Task: estimate the rev-vdW-DF2 result for monolayer ZrS2 on a polar monolayer of CuGaP2Se6 (√3×√3 on 1×1 cells, rotated by 30°, the polar layer strained to fit, the polar layer's dipole away from ZrS2, which lies on its side without the Cu) (remark: not checked against measurements).
Answer: valence band discontinuity (Ev of ZrS2 minus Ev of the polar layer) -0.637 eV, valence band maximum of ZrS2 relative to the vacuum level below the polar layer -6.178 eV, conduction band discontinuity, Ec(ZrS2) − Ec(polar layer) -0.343 eV and energy of the ZrS2 conduction band bottom minus the vacuum energy under the polar layer -5.053 eV

Q: What does rev-vdW-DF2 with spin-orbit coupling give for monolayer boron phosphide on a polar monolayer of α-In2Se3-type Ga2Se3 (2×2 on √3×√3 cells, rotated by 30°, the polar layer strained to fit, the polar layer's dipole away from boron phosphide, which lies on its sixfold side) (remark: not checked against measurements)?
A: The valence band offset (boron phosphide's edge minus the polar layer's) is 0.323 eV, the valence band edge of boron phosphide relative to the vacuum below the polar layer is -4.475 eV, the conduction band offset (boron phosphide's edge minus the polar layer's) is 0.798 eV and the conduction band edge of boron phosphide relative to the vacuum below the polar layer is -3.047 eV.

Task: estimate the rev-vdW-DF2 result for monolayer GaSe-type AlSe on a polar monolayer of CuInP2Se6 (√3×√3 on 1×1 cells, rotated by 30°, the polar layer strained to fit, the polar layer's dipole away from GaSe-type AlSe, which lies on its side without the Cu) (remark: not checked against measurements).
Answer: valence band offset (GaSe-type AlSe's edge minus the polar layer's) -0.029 eV, valence band edge of GaSe-type AlSe relative to the vacuum below the polar layer -5.680 eV, conduction band offset (GaSe-type AlSe's edge minus the polar layer's) 1.050 eV and conduction band edge of GaSe-type AlSe relative to the vacuum below the polar layer -3.726 eV